{"formula": "Ag7Te3Se", "sg": "Cm", "xc": "r2SCAN+rVV10", "volume [Å³/atom]": 24.1}